DFT results

Hg3Zn2Se5 (Cm), Cd substituting for Hg (site 2 of 3), 1 in 9 | PBEsol | ΔE_sub -0.71 eV
PSU (P4/nmm, no. 129), As incorporated on the S sublattice, site fraction 1/8 | PBEsol | ΔE_sub 1.69 eV
fluorite-type PtSn2, Ir incorporated on the Pt sublattice, site fraction 1/8 | vdW-DF-C09 (remark: doubtful: it includes the strain energy of another functional's geometry) | ΔE_sub 0.48 eV
SrWO4 (C2/c), Pb substituting for Sr, 1 in 4 | HSE06 | ΔE_sub 4.80 eV